Calculated properties

Formula & Space group & System & Functional & Remark & Result \\
\hline
BeZnI4 & C2 & Te substituting for I, 1 in 24 & r2SCAN+D4 & doubtful: it includes the strain energy of another functional's geometry & substitutional energy 1.8 eV \\
C15b Laves phase MgCu4Sn & - & antimony incorporated on the tin sublattice, 1 out of 4 & GGA-PBEsol & - & electronic DOS in a window of about ±0.4 eV centered on the Fermi energy 0.157 states/eV per atom \\
La3Ga6Si5Ge & R3, No. 146 & - & r2SCAN+D3(BJ)+SOC & - & electronic DOS in a window of about ±0.4 eV centered on the Fermi energy 0.330 states/eV per atom \\
ScAu2Zn2Ga & P-3m1, No. 164 & - & GGA-PBEsol & - & average volume per atom 17 A^3/atom \\